First-principles data

| Compound | Symmetry | Case | measured | Theory | Remark | Result |
|---|---|---|---|---|---|---|
| TiMnAl<sub>2</sub> | P4/mmm | - | - | HSE06 | doubtful: the cells may be in different spin or electronic states, so their differences needn't come from the stated change | near-Fermi-level density of states (DOS, window half-width ≈ 0.4 eV) 0.374 states/eV per atom; spin polarization near the Fermi level -39.13 % |
| RhAu | P4/mmm | - | - | PBEsol | - | near-Fermi-level density of states (DOS, window half-width ≈ 0.4 eV) 1.429 states/eV per atom; spin polarization near the Fermi level -4.22 %; largest local spin magnetic moment μ<sub>spin</sub> 0.229 μB; ΔE<sub>mix</sub> vs. Fm-3m Au and Fm-3m Rh 232.0 meV per atom |
| RhSi2 | Fm-3m | - | - | PBEsol | - | near-Fermi-level density of states (DOS, window half-width ≈ 0.4 eV) 0.328 states/eV per atom; highest Gamma-point phonon wavenumber of the calculated cell 344.3 1/cm |
| Mn2Co4In3Ga3 | I4/mmm | - | - | PBEsol | - | near-Fermi-level density of states (DOS, window half-width ≈ 0.4 eV) 0.647 states/eV per atom; spin polarization near the Fermi level -12.09 %; Voigt–Reuss–Hill shear modulus 53.63 GPa; VRH-averaged elastic modulus E 142.5 GPa; highest Gamma-point phonon wavenumber of the calculated cell 254.2 1/cm; largest local spin magnetic moment μ<sub>spin</sub> 2.783 μB |
| B2 VFe | - | - | ordered moment = 0.91 μB (for Fe, ordered alloy, average Fe moment) | OFR2 | - | near-Fermi-level density of states (DOS, window half-width ≈ 0.4 eV) 1.123 states/eV per atom; spin polarization near the Fermi level 53.82 %; largest local spin magnetic moment μ<sub>spin</sub> 1.258 μB |
| Si4CGe3 | Amm2 | - | - | mBEEF | - | near-Fermi-level density of states (DOS, window half-width ≈ 0.4 eV) 0.067 states/eV per atom |
| Zr<sub>2</sub>CO | P4/mmm | - | - | TM | - | near-Fermi-level density of states (DOS, window half-width ≈ 0.4 eV) 0.357 states/eV per atom |
| Ti6AlGaC2 | Fm-3m | - | - | LDA (VWN) | - | near-Fermi-level density of states (DOS, window half-width ≈ 0.4 eV) 0.689 states/eV per atom |
| MgHf<sub>2</sub> | C2/m | - | - | PBEsol | - | near-Fermi-level density of states (DOS, window half-width ≈ 0.4 eV) 0.665 states/eV per atom; highest Gamma-point phonon wavenumber of the calculated cell 242.7 1/cm |
| bcc V | - | - | shear modulus = 46.7 GPa (A2), Young's modulus = 128 GPa (bcc, 298 K), C11 = 229 GPa (single crystal, 300 K), C12 = 119 GPa (cubic, single crystal, 293 K), C44 = 42.5 GPa (single crystal, 293 K, ultrasonic) | r²SCAN | - | near-Fermi-level density of states (DOS, window half-width ≈ 0.4 eV) 1.612 states/eV per atom; Voigt–Reuss–Hill shear modulus 29.99 GPa; VRH-averaged elastic modulus E 85.58 GPa; C11 275.9 GPa; C12 153.6 GPa; C44 17.81 GPa |
| Nb6C2ON3 | Cm | -1.2% biaxial strain in the (001) plane | - | MS-PBEl | - | near-Fermi-level density of states (DOS, window half-width ≈ 0.4 eV) 0.149 states/eV per atom |
| HfTiMoCu | Imm2 | - | - | r²SCAN | - | near-Fermi-level density of states (DOS, window half-width ≈ 0.4 eV) 0.713 states/eV per atom |
| Mo3WIr2Cu2 | C222 | - | - | HSE06 | - | near-Fermi-level density of states (DOS, window half-width ≈ 0.4 eV) 0.676 states/eV per atom; highest Gamma-point phonon wavenumber of the calculated cell 239.2 1/cm; energy of mixing ΔE<sub>mix</sub> (reference states: W<sub>2</sub>IrCu and Mo<sub>2</sub>IrCu, both in space group I4/mmm) -4.964 meV per atom |
| Ga<sub>3</sub>Al<sub>2</sub>Bi<sub>4</sub>Sb | P1 | - | - | HSE06 | - | near-Fermi-level density of states (DOS, window half-width ≈ 0.4 eV) 0.034 states/eV per atom; energy of mixing ΔE<sub>mix</sub> (reference states: Ga<sub>3</sub>Al<sub>2</sub>Sb<sub>5</sub> and Ga<sub>3</sub>Al<sub>2</sub>Bi<sub>5</sub>, both in space group C2) 4.150 meV per atom |
| In<sub>2</sub>AlGaN<sub>3</sub>As | Pm | - | - | r2SCAN-L | - | near-Fermi-level density of states (DOS, window half-width ≈ 0.4 eV) 0.111 states/eV per atom |
| SrCa<sub>3</sub>Rh<sub>6</sub>Mg<sub>2</sub> | R3m | - | - | PBEsol | doubtful: the average over energy may be far from the value at the Fermi level itself, and can even change the other way | near-Fermi-level density of states (DOS, window half-width ≈ 0.4 eV) 0.930 states/eV per atom |